crystal, symmetry, system, method, remark, result
In2AlGaS2Se2, Pm, -, PBEsol+D3(BJ), doubtful: it includes the strain energy of another functional's geometry, InGaSSe–InAlSSe mixing energy (Pm endmembers as reference) 5.386 meV/atom
palladium indium phosphide (Pd5InP), "P4/mmm, tetragonal", -, r²SCAN+rVV10, -, formation energy per atom -0.62 eV/atom
sodium copper silver chloride (Na2CuAg3Cl6), "C2, monoclinic", -2.4% (100) biaxial strain, DFT-PBEsol, -, lowest zone-center optical phonon frequency (negative if imaginary) 19.18 1/cm
Mg2Ge2P3As, "C2, monoclinic", -, vdW-DF3-opt1, -, directionally averaged hole effective mass (harmonic mean) 0.241 m_e